## BAl$_{3}$Sb$_{4}$ (Amm2)
DFT (PBEsol) results
lowest optical phonon at the zone centre (negative if imaginary): 39.33 cm⁻¹

## Pb$_{4}$SnSeTe$_{4}$ (Imm2)
PET-OMat-S (machine-learned potential) results
lowest optical phonon at the zone centre (negative if imaginary): -39.58 cm⁻¹

## WHfS$_{4}$ (Cmmm)
PET-OMAD-S (machine-learned potential) results
lowest optical phonon at the zone centre (negative if imaginary): 51.55 cm⁻¹

## Hf$_{2}$ZrS$_{6}$ (R$\bar{3}$), +1% biaxial strain parallel to (0001)
vdW-DF-cx results
lowest optical phonon at the zone centre (negative if imaginary): 52.82 cm⁻¹

## AlB$_{2}$N$_{3}$ (P6$_{3}$/mmc), under 3 GPa pressure
SevenNet-l3i5+D3(BJ) (machine-learned potential) results
lowest optical phonon at the zone centre (negative if imaginary): -441.6 cm⁻¹

## brookite TiO$_{2}$, +3% biaxial strain parallel to (100)
GFN1-xTB (tight binding) results
lowest optical phonon at the zone centre (negative if imaginary): 79.20 cm⁻¹

## MgZnSn2O6 (R3), at 8 GPa
DFT (PBEsol) results
lowest optical phonon at the zone centre (negative if imaginary): 140.3 cm⁻¹
mean electronic relative permittivity: 4.212
long-wavelength refractive index (mean over directions): 2.052
birefringence (extraordinary less ordinary index): -0.079

## Y$_{4}$P$_{2}$O$_{3}$ (P$\bar{6}$m2)
MACE-MPA-0 (machine-learned potential) results
lowest optical phonon at the zone centre (negative if imaginary): -26.44 cm⁻¹

## Cs$_{3}$NbO$_{8}$ (I$\bar{4}$2m)
DFT (PBEsol) results
lowest optical phonon at the zone centre (negative if imaginary): 34.62 cm⁻¹
mean electronic relative permittivity: 3.038
long-wavelength refractive index (mean over directions): 1.743
birefringence (extraordinary less ordinary index): -0.005

## Nb$_{2}$CoCuSn$_{2}$ (P3m1)
PET-OMat-S (machine-learned potential) results
lowest optical phonon at the zone centre (negative if imaginary): 103.0 cm⁻¹

## CdZn$_{2}$O$_{3}$ (Imm2), -1.5% biaxial strain parallel to (001)
PET-MAD-S 1.6 (machine-learned potential) results
lowest optical phonon at the zone centre (negative if imaginary): 73.36 cm⁻¹

## FeCo$_{2}$PtB$_{4}$ (Pm)
PET-OMat-S (machine-learned potential) results
lowest optical phonon at the zone centre (negative if imaginary): 122.0 cm⁻¹